{"formula": "TiTaRe2", "sg": "Fm-3m", "xc": "Meep, on r2SCAN", "wire grid polariser extinction ratio (ER) at 365 nm [dB]": 56.9, "wire-grid pass-axis transmission (365 nm) [%]": 57}
{"formula": "TiWRe2", "sg": "R-3m", "case": "gap: HSE06, wavelength: 365, period: 100, width: 30, height: 150", "xc": "Meep, on PBEsol", "wire grid polariser extinction ratio (ER) at 365 nm [dB]": 46.5, "wire-grid pass-axis transmission (365 nm) [%]": 60}
{"formula": "Li2In2AlGe2As", "sg": "Imm2", "case": "gap: own, wavelength: 365, period: 100, width: 30, height: 150", "xc": "Meep, on r2SCAN", "wire grid polariser extinction ratio (ER) at 365 nm [dB]": 52.2, "wire-grid pass-axis transmission (365 nm) [%]": 59}
{"formula": "Ba12Rh5Ag", "sg": "C2/m", "xc": "Meep, on r2SCAN+rVV10", "wire grid polariser extinction ratio (ER) at 365 nm [dB]": 20.2, "wire-grid pass-axis transmission (365 nm) [%]": 64}
{"formula": "Sc4MgRu5", "sg": "P4/mmm", "xc": "Meep, on r2SCAN", "wire grid polariser extinction ratio (ER) at 365 nm [dB]": 33.4, "wire-grid pass-axis transmission (365 nm) [%]": 64}
{"formula": "AgRh3Se8", "sg": "R-3", "xc": "Meep, on r2SCAN+rVV10", "wire grid polariser extinction ratio (ER) at 365 nm [dB]": 32.4, "wire-grid pass-axis transmission (365 nm) [%]": 65}